Task: estimate the r2SCAN molecular dynamics result for one impact of a neutral 5 eV H atom on rearranged form of amorphous Si3N4 with NH2 and NH (incident along the normal, aimed at a point 0.1 Å from the highest Si atom, on a line that passes 0.60 Å from H 0.7 Å above the top and 0.66 Å from N at the top, slab at 0 K, depths below the host's highest atom, negative above it) (remark: one trajectory, not a mean; a learned potential made the glass).
Answer: instantaneous slab kinetic energy (t = 0.3 fs) 0.00 eV, instantaneous slab kinetic energy (t = 2.3 fs) 0.00 eV, instantaneous slab kinetic energy (t = 4.4 fs) 0.00 eV, instantaneous slab kinetic energy (t = 6.4 fs) 0.01 eV, instantaneous slab kinetic energy (t = 8.5 fs) 0.28 eV and instantaneous slab kinetic energy (t = 8.9 fs) 0.43 eV

Q: What does r2SCAN molecular dynamics give for one impact of a neutral 25 eV Kr atom on two-dimensional WSe2 monolayer (incidence angle 0°, b = 0.51 Å from the topmost Se and b = 1.48 Å from W 1.7 Å below the top, T_slab = 0 K, depth below the uppermost host atom, negative above) (remark: one trajectory, not a mean)?
A: The instantaneous slab kinetic energy (t = 1.3 fs) is 0.00 eV, the instantaneous slab kinetic energy (t = 9.8 fs) is 0.00 eV, the instantaneous slab kinetic energy (t = 18.5 fs) is 0.01 eV, the instantaneous slab kinetic energy (t = 27.4 fs) is 0.30 eV, the instantaneous slab kinetic energy (t = 38.8 fs) is 6.09 eV and the instantaneous slab kinetic energy (t = 41.7 fs) is 8.75 eV.

Task: estimate the r2SCAN molecular dynamics result for one impact of a neutral 50 eV Ar atom on bare W(110) (incident at 75° from the normal, on a line that passes 1.79 Å from W at the top and 1.24 Å from W at the top, slab at 0 K, depths below the host's highest atom, negative above it) (remark: one trajectory, not a mean).
Answer: instantaneous slab kinetic energy (t = 207.4 fs) 0.26 eV

Q: What does r2SCAN molecular dynamics give for one impact of a neutral 25 eV Ar atom on Si(111), with one H on each top Si atom, after 5.2 exchanges per nm² of H for Br (incident along the normal, on a line that passes 0.73 Å from Br 2.2 Å above the top and 0.72 Å from Si at the top, slab at 0 K, depths below the host's highest atom, negative above it) (remark: one trajectory, not a mean)?
A: The instantaneous slab kinetic energy (t = 1.2 fs) is 0.00 eV, the instantaneous slab kinetic energy (t = 7.1 fs) is 0.00 eV, the instantaneous slab kinetic energy (t = 13 fs) is 0.00 eV, the instantaneous slab kinetic energy (t = 19 fs) is 0.12 eV, the instantaneous slab kinetic energy (t = 26.9 fs) is 3.92 eV and the instantaneous slab kinetic energy (t = 28.5 fs) is 5.86 eV.

Q: What does r2SCAN molecular dynamics give for one impact of a neutral 50 eV Ar atom on pristine amorphous Al2O3 surface (incidence angle 0° from the normal, aimed 0.1 Å from the highest Al, line passing an Al (0.5 Å below the top) at 0.10 Å and an O (at the top) at 1.69 Å, 0 K, depths below the host's topmost atom, negative if above) (remark: one trajectory, not a mean; a learned potential made the glass)?
A: The instantaneous slab kinetic energy (t = 39.1 fs) is 26.83 eV, the instantaneous slab kinetic energy (t = 65.2 fs) is 22.81 eV, the instantaneous slab kinetic energy (t = 89.1 fs) is 20.02 eV, the instantaneous slab kinetic energy (t = 113.2 fs) is 16.81 eV, the instantaneous slab kinetic energy (t = 136.3 fs) is 16.55 eV and the instantaneous slab kinetic energy (t = 177.3 fs) is 14.97 eV.

Q: What does r2SCAN molecular dynamics give for one impact of a neutral 50 eV Ar atom on fluorinated monoclinic HfO2(-111), with 18.3 F per nm² (incident along the normal, aimed at a point 0.1 Å from the highest Hf atom, on a line that passes 0.54 Å from F 1.8 Å above the top and 0.10 Å from Hf at the top, slab at 0 K, depths below the host's highest atom, negative above it) (remark: the total energy wasn't well conserved; one trajectory, not a mean)?
A: The instantaneous slab kinetic energy (t = 27.5 fs) is 22.12 eV, the instantaneous slab kinetic energy (t = 38.2 fs) is 29.22 eV, the instantaneous slab kinetic energy (t = 70.2 fs) is 21.25 eV, the instantaneous slab kinetic energy (t = 100.7 fs) is 18.89 eV, the instantaneous slab kinetic energy (t = 121.2 fs) is 11.66 eV and the instantaneous slab kinetic energy (t = 152 fs) is 11.76 eV.

Task: estimate the r2SCAN molecular dynamics result for one impact of a neutral 25 eV Ar atom on rearranged form of amorphous SiO2 with OH (incident along the normal, on a line that passes 1.06 Å from O 2.2 Å below the top and 1.50 Å from Si 2.4 Å below the top, slab at 0 K, depths below the host's highest atom, negative above it) (remark: the total energy wasn't well conserved; one trajectory, not a mean; a learned potential made the glass).
Answer: instantaneous slab kinetic energy (t = 1.2 fs) 0.00 eV, instantaneous slab kinetic energy (t = 7.1 fs) 0.00 eV, instantaneous slab kinetic energy (t = 13 fs) 0.02 eV, instantaneous slab kinetic energy (t = 19 fs) 0.63 eV, instantaneous slab kinetic energy (t = 22.9 fs) 2.73 eV and instantaneous slab kinetic energy (t = 27.1 fs) 6.12 eV

Q: What does r2SCAN molecular dynamics give for one impact of a neutral 25 eV Xe atom on bare Mo(110) (incident along the normal, aimed at a point 0.1 Å from the highest Mo atom, on a line that passes 0.10 Å from Mo at the top and 1.47 Å from Mo 2.1 Å below the top, slab at 0 K, depths below the host's highest atom, negative above it) (remark: the total energy wasn't well conserved; one trajectory, not a mean)?
A: The instantaneous slab kinetic energy (t = 1.3 fs) is 0.00 eV, the instantaneous slab kinetic energy (t = 11.6 fs) is 0.00 eV, the instantaneous slab kinetic energy (t = 22.3 fs) is 0.00 eV, the instantaneous slab kinetic energy (t = 33 fs) is 0.01 eV, the instantaneous slab kinetic energy (t = 44.2 fs) is 0.47 eV and the instantaneous slab kinetic energy (t = 52.2 fs) is 6.68 eV.

Task: estimate the r2SCAN molecular dynamics result for one impact of a neutral 50 eV Ar atom on bare Ru(0001) surface (perpendicular impact on a slab at 0 K, lateral offsets of 0.77 Å from an uppermost Ru and 1.30 Å from Ru lying 2.0 Å below the top, depth positive below the highest host atom) (remark: one trajectory, not a mean).
Answer: instantaneous slab kinetic energy (t = 24.4 fs) 14.07 eV, instantaneous slab kinetic energy (t = 31.5 fs) 18.48 eV, instantaneous slab kinetic energy (t = 48.6 fs) 21.36 eV, instantaneous slab kinetic energy (t = 63.4 fs) 15.44 eV, instantaneous slab kinetic energy (t = 70.6 fs) 15.31 eV and instantaneous slab kinetic energy (t = 85 fs) 14.36 eV

Task: estimate the r2SCAN molecular dynamics result for one impact of a neutral 25 eV H atom on free monolayer of h-BN (at normal incidence onto a 0 K slab, trajectory passing 0.71 Å from B and 0.73 Å from N, both at the top, depths measured from the host's highest atom, positive downward, negative above) (remark: one trajectory, not a mean).
Answer: instantaneous slab kinetic energy (t = 5.3 fs) 2.81 eV, instantaneous slab kinetic energy (t = 6.4 fs) 3.22 eV, instantaneous slab kinetic energy (t = 7.4 fs) 2.78 eV, instantaneous slab kinetic energy (t = 8.4 fs) 2.21 eV, instantaneous slab kinetic energy (t = 9.4 fs) 1.67 eV and instantaneous slab kinetic energy (t = 49.6 fs) 2.11 eV

Q: What does r2SCAN molecular dynamics give for one impact of a neutral 25 eV Ar atom on two-dimensional WS2 monolayer (incidence angle 0°, b = 0.49 Å from the topmost S and b = 1.42 Å from W 1.6 Å below the top, T_slab = 0 K, depth below the uppermost host atom, negative above) (remark: one trajectory, not a mean)?
A: The instantaneous slab kinetic energy (t = 613.9 fs) is 4.03 eV.